## pristine β-Ga$_2$O$_3$(010), Mo atom (bonded to 6 F, and to O of the surface) of intact adsorbed MoF6, surface coverage 0.73 nm⁻²
r2SCAN+rVV10 results
remark: the surface is metastable, as it has a lower form; partly dissociated, with a bond stretched by over 18%; at best metastable, as a reacted form is lower; a bond of the surface opens
shortest bond length Mo-F: 1.81 Å
longest bond length Mo-F: 2.17 Å
bond length Mo-O (to the surface): 1.73 Å
height above the adsorbate-free surface's top heavy atom: 1.8 Å